Computed values

We ran HSE06 on Zn on the Ga site in ordered Ga0.875Al0.125As (F-43m, No. 216) (ordered alloy, 24g site, 4 As neighbours at a mean 2.46 Å) and found that its shortest Zn–As bond length, q = -1 is 2.44 Å and its off-center distance of the Zn dopant, charge state -1 is 0.01 Å.
When the band of the antisymmetric Ru-O stretch of O bonded to four Ru (the higher in wavenumber of 2 such; one mode per cell) at the reacting site after the step RuCp2 → Ru(C5H5)* + C5H5* on Ru(0001), with a quarter layer of O in hcp hollows (2×2) (1.0 nm² cell) is calculated with PBEsol (remark: such values missed their lab check in r2SCAN+rVV10; the product may have lower forms), the harm. freq. is 521 cm^-1.
We ran PBEsol on HSE06 geometries on Ca on the Al site complexed with interstitial H in alpha-aluminum oxide (charge +2, spin 1, about C1 symmetry, nucleus: H with 1 O at 0.99 Å, part of the defect, 6.44 Å from the atom with the most spin) and found that its ¹H Fermi contact coupling is 0.17 MHz, its T(¹H) (A∥ = A_iso + 2T) is 0.48 MHz and its atomic spin population (Voronoi partitioning) is 0.000 electrons.
When a Ta adatom on Ir(110) is calculated with RPBE (remark: the same calculation in r2SCAN+rVV10 missed its lab check on metal adatoms), the E_ad, free-atom reference (negative for exothermic adsorption) is -8.325 eV.
We ran r2SCAN + one-dimensional multiphonon theory with HSE06 coupling on Zn on Al's site next to a vacancy of N in wurtzite AlN (P63mc) (net spin 1 μB at charge -1 and 0 μB at charge -2) (remark: a lower electronic state was found; one charge would lose its carrier to a band; such values missed their lab check badly, and real capture can be far faster) and found that its direct MPE electron capture cross section at 300 K (initial charge -1) is 3.1e-21 cm².
We ran PBE0-D3(BJ)//ωB97X-D3(BJ) on the gas-phase ligand exchange NbCp(CO)4 + Al(CH3)3 → Nb(CH3)(CO)4 + Al(CH3)2Cp (remark: not checked against measurements; the saddle lies below the separated products; part of the path wasn't followed, so the barrier may be higher) and found that its relative enthalpy ΔH of the singlet TS at 298 K (separated reactants as zero) is 147.2 kJ mol⁻¹.
We ran transition-state theory with Eckart tunneling on r2SCAN-D4//ωB97X-D3(BJ) on the gas-phase protolysis MoO2I2 + CH3CH(CH3)OH → MoO2(CH3CH(CH3)O)I + HI (remark: the same calculation in ωB97M-V missed its lab check on rates) and found that its decadic logarithm of the reaction rate constant in cm³ per molecule per second at 100 °C in the high-pressure limit is -18.4, its decadic logarithm of the reaction rate constant in cm³ per molecule per second at 200 °C in the high-pressure limit is -17.9, its decadic logarithm of the reaction rate constant in cm³ per molecule per second at 300 °C in the high-pressure limit is -17.5 and its decadic logarithm of the reaction rate constant in cm³ per molecule per second at 400 °C in the high-pressure limit is -17.2.
We ran HSE06 on interstitial Mg in fluorite calcium fluoride (in the lowest-energy configuration along its migration path) (remark: a rival form or path lies close; not checked against measurements) and found that its Ω_rel for q = +2 with E_F at the valence-band maximum is 18.9 Å3 and its ΔV_rel (q = +2, E_F = E_C) is 43.2 Å3.
We ran PBEsol ΔSCF on HSE06 geometries on a Si atom (bonded to 1 H at 1.47 Å, 2 Si at 2.34 to 2.35 Å and 1 Ge at 2.38 Å; bonded to the added H; 4.6 Å into the Si0.75Ge0.25 from the Si0.75Ge0.25/SiO2 interface at the channel's upper face) at a Si vacancy with added 4 H (charge 0; 3.0 Å into the Si0.75Ge0.25 from the Si0.75Ge0.25/SiO2 interface at the channel's upper face) in a stack of HfO2/SiO2/Si0.75Ge0.25(001) (channel strained to Si) (remark: atoms' shifts narrowly missed their lab check; one small model of the interface; the alloy is an ordered stand-in; the frozen core made Si's shifts 12% too large in test molecules) and found that its E_B(Si 2p, with defect) − E_B(Si 2p, same atom without defect) is -0.17 eV, its Si 2p binding-energy shift excluding final-state screening, vs. the same atom with no defect is -0.33 eV and its final-state relaxation contribution to the Si 2p BE shift vs. the same atom with no defect is 0.16 eV.
We ran r2SCAN on the Ga vacancy-2H complex in the near-interface region of Al2SiO5 on GaN(0001) (3.5 Å into the GaN from its (0001) gallium-face interface with Al2SiO5 (interface 1)) (remark: one site in one model; shallow levels aren't counted; includes a wider rearrangement of the stack) and found that its stable charge state q at E_F = E_V (GaN) is 4 e and its thermodynamically stable charge state at E_F = E_CBM in GaN is -1 e.
When niobium-doped 2H-MoTe2 (P63/mmc) at a doping level of 5.4×10²⁰ atoms/cm³ (4.17% Mo-site substitution) (non-SOC calculation, bulk layered phase, ordered array of charge-neutral dopants, undoped lattice constants from r2SCAN+rVV10) is calculated with TASK on r2SCAN+rVV10 geometries (remark: not checked against measurements), the rigid-band E_V − E_F of the undoped host at the same hole density is 0.131 eV and the g(E_F) of the undoped host in the rigid-band model at equal hole concentration is 7.9e+21 per eV per cm³.
We ran HSE06-D3(BJ) on r2SCAN+rVV10 geometries on double-layer MoSSe with AbA BcB stacking order and S-terminated outer surfaces (planes S, Mo, Se, Se, Mo, S) (2 GPa pressure applied perpendicular to the layers, first letter is the lowest site, anion sites in capitals) (remark: not checked against measurements) and found that its ΔV (top vacuum − bottom vacuum) is -57.5 mV.
We ran RPBE//r2SCAN+rVV10 on the reaction B2H6(g) → BH3* + BH3(g) (dissociative adsorption) at the two atoms of one dimer (bare Ge and bare Ge) on otherwise H-covered Si(001)-2×1, with its top three layers of Ge (2.36 nm² cell) (remark: not checked against measurements) and found that its pre-reaction adsorption energy, negative when bound is 0.21 eV, its ΔE_rxn from the separated reactants to the separated products is 1.21 eV and its reaction energy at the most stable site found, from separated reactants to separated products is 1.07 eV.
When an ordered monolayer of the amine C8H19N (R-NH2 → RNH2*, R = octyl) on pristine tetragonal W2N (001), isostructural with β-Mo2N (5.46 molecules per square nanometre, with 1 in the computational cell) is calculated with rev-vdW-DF2 (remark: this kind of calculation missed its lab check; such tilts were far too large), the tail tilt angle θ from the surface normal is 21 deg.
We ran r2SCAN with semicore states on an O atom (bonded to 1 In and 2 Ga at 1.88 to 2.13 Å) in In-Ga-O in the amorphous phase (In:Ga at. ratio 1:5) (quenched sample no. 4, free of defects) (remark: such values missed their lab check; a learned potential made the glass) and found that its nuclear quadrupole coupling constant C_Q of ¹⁷O is -4.16 MHz.
When the reaction Si-C + HBr → Si-Br + H-C of one molecule with one Si-C bond in a-SiC:H (42 at.% H, Si40C44H60) (for one 1.9 Å bond chosen for a low-energy transition state, attacked Si bonded to 4 C, leaving C bonded to 4 Si at 84°, 104° and 136° to that bond) is calculated with r2SCAN+rVV10 (remark: the glass is a bond-switching model), the ZPVE contribution to the reaction energy ΔE_r (w.r.t. the gas-phase reactant and guest-free glass) is 0.16 eV.
When an O atom (bonded to 1 In, 1 Ga and 1 Zn; 2.53 Å from the defect) at interstitial H (charge -1; as a hydroxyl; nearest metals Ga at 2.3 Å, Ga at 2.3 Å, Zn at 2.8 Å, Zn at 3.0 Å and In at 3.0 Å) in a-InGaZnO (In:Ga:Zn = 1:2:1) is calculated with r2SCAN (remark: such values missed their lab check; a learned potential made the glass; metals trap two of the electrons, and in HSE06 such forms are almost never as stable as charge +1; includes a lasting rearrangement of the glass), the nuclear quadrupole coupling constant C_Q of ¹⁷O is 5.20 MHz and the EFG asymmetry parameter η is 0.15.
We ran r2SCAN+rVV10 on isolated Ti(ads) on biaxially strained W(110) (ε = −1.5%, compressive) and found that its d_TS(ad–W), shortest, lowest-barrier hop is 2.52 Å, its height above the topmost atom of the clean surface at the saddle point of the lowest-barrier hop is 2.06 Å, its Bader charge at the saddle point of the lowest-barrier hop is 0.85 e and its abs(m_s) of the adatom from Hirshfeld partitioning, saddle point of the lowest-barrier hop is 1.32 μB.
We ran HSE06 on r2SCAN geometries on an O atom (neighbours Ga at 1.86 Å (which has 4 O), Zn at 2.02 Å (4 O), In at 2.24 Å (5 O), In at 2.43 Å (6 O); 2.14 Å from the defect) at an O vacancy (charge +2; the missing O was bonded to 2 In and 1 Ga; nearest metals In at 2.0 Å, Ga at 2.1 Å, In at 2.7 Å, Zn at 3.1 Å and Ga at 3.1 Å) in a-InGaZnO (In:Ga:Zn = 4:1:1) (remark: such values missed their lab check; a learned potential made the glass) and found that its nuclear quadrupole coupling constant C_Q of ¹⁷O is -2.44 MHz and its EFG asymmetry parameter η is 0.83.
We ran HSE06 on interstitial Ti in ordered Mg0.5Zn0.5Se (P-4m2, No. 115) (ordered alloy, chemical potentials referenced to the elemental phases) (remark: a lower state may be missing; a hybrid suits this metal reservoir poorly; not checked against measurements) and found that its energy of defect formation with the Fermi level at the gap centre is 0.54 eV, its lowest-formation-energy charge state at midgap is 2 e, its formation energy at the VBM for charge state +4 is -2.72 eV, its formation energy at the VBM for charge state +3 is -2.69 eV, its formation energy at the VBM for charge state +2 is -2.40 eV and its formation energy at the VBM for charge state +1 is -0.51 eV.
We ran r2SCAN on a free-standing [111] nanowire (d = 0.94 nm) of OsSi (osmium monosilicide) (Pm-3m, No. 221) (28 atoms/cell, cell formula Os14Si14) and found that its N(E_F) is 0.726 states/(eV atom).
When a C atom (in C6H16NSi; bonded to H, N and 2 C; one of 2 alike) of reacted SiH3(NiPr2) (split into C6H16NSi (on O) and H (on Si)) on dried amorphous SiO2, with strained, exposed Si and 1.4 free OH per nm² (coverage 0.69 per nm²) is calculated with r2SCAN ΔSCF on r2SCAN+rVV10 geometries (remark: not checked against measurements; one small patch, and a learned potential made the glass; the surface is metastable, as it has a lower form; other products may be lower), the core-level C 1s binding-energy shift (relative to C bonded to H, N and 2 C in gaseous SiH3(NiPr2)) is -0.16 eV.
When wurtzite ZnO with Ca on 50% of the cation sites (stress-free, one quasi-random Zn24Ca24O48 cell, single domain) is calculated with r2SCAN (remark: not checked against measurements), the elastic modulus C11 is 141 GPa, the elastic modulus C12 is 104 GPa, the elastic modulus C13 is 79 GPa, the elastic modulus C33 is 93 GPa and the elastic modulus C44 is 45 GPa.
When the reaction Co(EtCp)2* → Co(cyclo[C(CHCH3)CHCHCHCH])(EtCp)* + H* on Si-terminated CoSi2(111) precovered with 2.0 (EtCp) per nm² (periodic surface cell of 1.49 square nanometres) is calculated with harmonic transition-state theory on r2SCAN+rVV10//rev-vdW-DF2 (remark: the same calculation in rev-vdW-DF2 missed its lab check on clean surfaces' barriers; the layer rearranges into a higher form than its reference, and a lower one may exist; the search may have missed a lower arrangement of the layer; may be too fast, as any rise to the separated fragments isn't counted), the log₁₀ of the forward rate constant k_f (s⁻¹) at 200 °C is -3.0, the log₁₀ of the forward rate constant k_f (s⁻¹) at 300 °C is -0.3, the log₁₀ of the forward rate constant k_f (s⁻¹) at 400 °C is 1.6 and the log10 of the unblocked reaction probability per gas-surface encounter at 300 °C (no blocking by the layer) is -11.2.
When an O atom (neighbours Ga at 1.82 Å (which has 5 O), Ga at 1.86 Å (5 O), In at 2.07 Å (5 O); 3.01 Å from the defect) at an O vacancy (charge 0; the missing O was bonded to 1 In and 2 Ga; nearest metals Ga at 1.6 Å, Ga at 1.6 Å, In at 2.3 Å, Ga at 3.5 Å and Ga at 3.8 Å) in amorphous In-Ga-Zn oxide (In:Ga:Zn = 2:3:1) (1 eV broadening, energy scale calibrated to ZnO's measured peak) is calculated with r2SCAN with a full core hole (remark: not checked against measurements; a learned potential made the glass), the σ_peak (O K-edge absorption, 1st of 3 peaks) is 0.77 Mb, the cross section at the 2nd of 3 maxima in the O K-edge NEXAFS is 0.79 Mb and the O K-edge XAS peak height (absolute cross section, 3rd of 3 peaks) is 0.78 Mb.
When an additional zirconium atom in the amorphous Ru50Ti50 matrix (largest-void insertion with ionic relaxation, mean of the per-site values) is calculated with RPBE on r2SCAN geometries (remark: not checked against measurements; a learned potential made the glass), the solution energy relative to bulk Zr is 0.14 eV and the E_sol(TS) of the lowest-barrier hop, ref. bulk Zr is 1.33 eV.
When the reactant complex of the gas-phase ligand exchange Rh(EtCp)(chd) + Al(CH3)3 → Rh(CH3)(chd) + Al(EtCp)(CH3)2 (singlet; chd: 1,3-cyclohexadiene) is calculated with ωB97X-D3(BJ), the rhodium–carbon distance for the bond that the reaction cleaves is 2.21 Å, the Mayer bond order of the Rh–C bond broken in the reaction is 1.89, the aluminum–carbon distance for the bond that the reaction cleaves is 1.97 Å, the Mayer bond order of the Al–C bond broken in the reaction is 1.07, the Rh-C bond distance (bond that forms during the reaction) is 3.84 Å and the bond order (Mayer) of the Rh–C bond formed on going from reactants to products is 0.00.
When an O vacancy near the interface of amorphous SiO2 on β-Ga2O3(-201) (1.0 Å into the β-Ga2O3 from interface 1, at a site bonded to 3 Ga) is calculated with HSE06 (remark: one site in one model; a metastable level; this method missed its lab check), the ε(+2/+1) − E_VBM(β-Ga2O3) is 2.64 eV, the transition level below conduction band of β-Ga2O3 (+2/+1) is 1.56 eV, the +2/+1 trap level above the valence band edge of amorphous SiO2 is 3.49 eV, the trap depth below the conduction band of amorphous SiO2, +2/+1 transition is 3.98 eV, the ε(+1/0) − E_VBM(β-Ga2O3) is 2.27 eV and the transition level below conduction band of β-Ga2O3 (+1/0) is 1.93 eV.
When interstitial Mn in AlAs (aluminum arsenide) is calculated with HSE06, the shortest Mn–As bond length, q = +2 is 2.51 Å, the shortest Mn–As bond length, q = +1 is 2.44 Å and the shortest Mn–As bond length, q = 0 is 2.49 Å.
When the dissociation step *CHCCHC → *CHCCH + *C on the (100) facet of Rh is calculated with RPBE//rev-vdW-DF2 (remark: not checked against measurements), the reaction energy at infinite separation of the adsorbed species is -0.29 eV.
When an O atom (bonded to 3 Ga; 3.18 Å from the defect) at an O vacancy (charge +2; the missing O was bonded to 3 Ga; nearest metals Ga at 1.9 Å, Ga at 2.2 Å, Ga at 2.3 Å, Ga at 3.0 Å and Ga at 3.5 Å) in Ga-Zn-O in the amorphous phase (Ga:Zn at. ratio 5:1) is calculated with HSE06 on r2SCAN geometries (remark: such values missed their lab check; a learned potential made the glass), the nuclear quadrupole coupling constant C_Q of ¹⁷O is 6.49 MHz.
We ran r2SCAN on Sb at an Ti site in a-TiSi (site-averaged) (remark: not checked against measurements; a learned potential made the glass; some hops differ from the host atom's; only 2 sites gave a value; sites were chosen for an easy hop of the host's atom) and found that its vacancy-hop activation energy relative to Ti self-diffusion (migration barrier difference minus binding energy) is -0.32 eV.